Compound & Case & Theory & Remark & E$_{ea}$ relative to the bulk conduction-band edge (mean of both sides) [eV] \\
\hline
vacuum-separated HfO$_2$ (001) slab containing 6 cation planes and constructed from the antipolar orthorhombic structure (space group Pbca) & indexing cell 10.0 × 5.2 × 5.0 Å, biaxial strain: -1.5%, adsorbates: none & r²SCAN+rVV10 & not checked against measurements; the k-mesh can miss a band edge & 2.82 \\
a free-standing (001) film of 5 cation layers cut from non-polar orthorhombic (Pbcn) Hf0.5Zr0.5O2 & indexed on a 5.0 × 5.7 × 5.2 Å cell, Hf and Zr in alternate planes, bare & one-shot HSE06 on r²SCAN+rVV10 orbitals and geometries & not checked against measurements; the k-mesh can miss a band edge & 1.92 \\